DFT results

DFT-HSE06 run on Ba2CdTe3 (space group Pnma) finished: HSE06 hole complexity factor = 0.9, smallest principal hole effective mass (HSE06) = 0.46 mₑ, largest principal hole effective mass (HSE06) = 1.37 mₑ, smallest HSE06 direct gap between the top two valence bands near the band edge = 0.09 eV, assured valence-band Fermi surface complexity factor N_v*K* from HSE06 = 0.9, assured DOS mass m_d* for holes from HSE06 = 0.61 mₑ
DD-r²SCANH with spin-orbit coupling run on ordered Mg0.5Hg0.5Te (space group I-42d) finished: calculated VBM–CBM gap = 1.57 eV